r2SCAN+rVV10 run on Y3SBr7 in P3m1, No. 156 finished: density = 4.00 g/cm³, energy above competing phases = 28 meV/atom, cohesive energy = 4.56 eV/atom
r2SCAN run on EuSO4·H2O in P1, No. 1 finished: density = 4.14 g/cm³, energy above competing phases = 30 meV/atom, cohesive energy = 4.56 eV/atom
PBE run on Ba2AgAuSb2 in P-6m2, No. 187 finished: density = 7.11 g/cm³, energy above competing phases = 0 meV/atom, cohesive energy = 3.33 eV/atom, states at Fermi level = 0.023 per eV per atom
r2SCAN run on KTlOF2 in P4/mmm, No. 123 finished: density = 5.79 g/cm³, cohesive energy = 3.42 eV/atom
r2SCAN+rVV10 run on Sb in P63mc finished: density = 6.04 g/cm³, cohesive energy = 2.75 eV/atom, states at Fermi level = 0.164 per eV per atom; vs lab value: Sb (R-3m): density = 6.69 g/cm³ (300 K), cohesive energy = 262 kJ/mol (atomisation energy)
PBE run on La4ScMg3 in Cmmm, No. 65 finished: density = 4.49 g/cm³, cohesive energy = 3.25 eV/atom, states at Fermi level = 1.34 per eV per atom
r2SCAN+rVV10 run on TiTe2 in R-3m, No. 166 finished: density = 5.93 g/cm³, energy above competing phases = 12 meV/atom, cohesive energy = 4.13 eV/atom, states at Fermi level = 0.40 per eV per atom; vs lab value: TiTe2 (P-3m1): density = 6.28 g/cm³, cohesive energy = 3.84 eV per atom (heats of formation)
r2SCAN run on Gd2Pt12B5 in Cm finished: density = 16.09 g/cm³, energy above competing phases = 31 meV/atom, cohesive energy = 6.26 eV/atom, states at Fermi level = 0.24 per eV per atom
r2SCAN run on Li3MgTaO5 in P-1, No. 2 finished: density = 5.48 g/cm³
r2SCAN run on RbSrSb in P4/nmm, No. 129, NM calculation finished: density = 3.54 g/cm³, cohesive energy = 2.66 eV/atom
r2SCAN run on ThCl2F2 in C2/m, No. 12 finished: density = 5.44 g/cm³, energy above competing phases = 5 meV/atom, cohesive energy = 5.53 eV/atom
HSE06 run on NdFeO3 in Pnma finished: density = 6.95 g/cm³; vs lab value: density = 6.97 g/cm³ (orthorhombic perovskite, X-ray density)
r2SCAN run on AgCuS in Cmcm, No. 63 finished: density = 6.15 g/cm³, energy above competing phases = 17 meV/atom, cohesive energy = 3.41 eV/atom; vs lab value: density = 6.26 g/cm³ (stromeyerite, from X-ray cell)
r2SCAN+rVV10 run on K3NbO2(O2)2 in Fmm2, No. 42 finished: density = 3.10 g/cm³, cohesive energy = 4.58 eV/atom
r2SCAN+U run on Tl2CoI4 in P21, No. 4 finished: density = 5.63 g/cm³, energy above competing phases = -22 meV/atom
PBE run on NiPd3 in I4/mmm finished: density = 10.91 g/cm³, energy above competing phases = 23 meV/atom, cohesive energy = 3.95 eV/atom, states at Fermi level = 1.61 per eV per atom
r2SCAN+rVV10 run on Zn2GeTe4 in I-42m, No. 121 finished: density = 5.60 g/cm³, energy above competing phases = 17 meV/atom, cohesive energy = 2.80 eV/atom
r2SCAN run on CsAlF4 in P-62m, No. 189 finished: density = 4.07 g/cm³, energy above competing phases = -15 meV/atom, cohesive energy = 4.95 eV/atom
r2SCAN run on NaB2F7 in R-3 finished: density = 1.93 g/cm³, energy above competing phases = 16 meV/atom, cohesive energy = 5.05 eV/atom
r2SCAN run on alpha-Eu2GeS4 finished: density = 4.87 g/cm³, energy above competing phases = -9 meV/atom, cohesive energy = 4.46 eV/atom; vs lab value: density = 4.889 g/cm³ (α, monoclinic, 298 K, calculated from X-ray cell)
r2SCAN run on BiOsTcO6 in P-31c, No. 163 finished: density = 8.38 g/cm³, energy above competing phases = 34 meV/atom, cohesive energy = 5.09 eV/atom
r2SCAN run on HfW3O8 in Pm, No. 6, NM calculation finished: density = 10.44 g/cm³, cohesive energy = 6.89 eV/atom
r2SCAN run on KLaCo4P4 in P4/mmm, No. 123 finished: density = 5.27 g/cm³, cohesive energy = 4.49 eV/atom, states at Fermi level = 0.562 per eV per atom
r2SCAN run on cryolite (Na3AlF6) finished: density = 3.02 g/cm³, energy above competing phases = -34 meV/atom, cohesive energy = 4.61 eV/atom; vs lab value: density = 2.97 g/cm³ (α, cryolite)
r2SCAN+rVV10 run on LiBaBi in Pnma, No. 62 finished: density = 6.10 g/cm³, energy above competing phases = -68 meV/atom, cohesive energy = 3.16 eV/atom
r2SCAN+rVV10 run on Li2MgBr4 in Cmmm, No. 65 finished: density = 3.69 g/cm³, energy above competing phases = -2 meV/atom, cohesive energy = 3.30 eV/atom
r2SCAN run on CaZn(CO3)2 in R-3, No. 148 finished: density = 3.50 g/cm³, energy above competing phases = 1 meV/atom, cohesive energy = 5.59 eV/atom; vs lab value: density = 3.45 g/cm³ (minrecordite)
r2SCAN run on Cs2Cu4ClF11 in P21 finished: density = 4.53 g/cm³, energy above competing phases = 28 meV/atom, cohesive energy = 3.57 eV/atom
r2SCAN run on ZrTi4N5 in I4/m finished: density = 5.82 g/cm³, cohesive energy = 6.73 eV/atom, states at Fermi level = 0.431 per eV per atom
r2SCAN+rVV10 run on CsTaS3 in Pnma, No. 62 finished: density = 4.73 g/cm³, energy above competing phases = -49 meV/atom, cohesive energy = 5.04 eV/atom
r2SCAN+U run on SrCoO2 in Pnma, No. 62 finished: density = 5.40 g/cm³, energy above competing phases = -19 meV/atom
r2SCAN+U run on Mn5Ti7O16 in P-1, No. 2 finished: density = 4.42 g/cm³, energy above competing phases = 8 meV/atom